According to r2SCAN meta-GGA, a (10-11) slab of hexagonal Ru3Mo in P-6m2, hexagonal (Ru-terminated, with Mo beneath) has a work function of 4.64 eV.